Computed values

Indium at the manganese position in theta-manganese mononitride (1 out of 16) was studied in r²SCAN, where its ΔE_sub equals 2.56 eV.